DFT results

## Nb2Cd3Sb3P [R3m]
DFT (PBEsol) results
remark: doubtful: the cell and its end members may not have kept one structure
energy relative to the composition-weighted average of Nb2Cd3P4 and Nb2Cd3Sb4 in their P-43m forms: -27.01 meV per atom